Within r2SCAN, CaAg2Al3 (P6/mmm) is found to have a formation energy per atom of -0.30 eV/atom.

Within r2SCAN, monoclinic Bi2TmNa3S6 (C2/m) is found to have a formation energy per atom of -1.30 eV/atom.

Within r2SCAN, monoclinic NpMnBa2S6 (C2/m) is found to have a formation energy per atom of -1.79 eV/atom.

Within r2SCAN, cubic Rh4Mn3Hf (Im-3m) is found to have a formation energy per atom of -0.66 eV/atom.

monoclinic GaIrSr4 (C2/c) was studied in r2SCAN, where its formation energy per atom equals -0.25 eV/atom.

Within r2SCAN+U, monoclinic CeKRb2F6 (P21/c) is found to have a formation energy per atom of -3.54 eV/atom.

Within r2SCAN, orthorhombic rubidium ruthenate(VI) (Pnma) is found to have a formation energy per atom of -1.48 eV/atom.

Within r2SCAN+rVV10, monoclinic AcNBr (C2/m) is found to have a formation energy per atom of -1.74 eV/atom.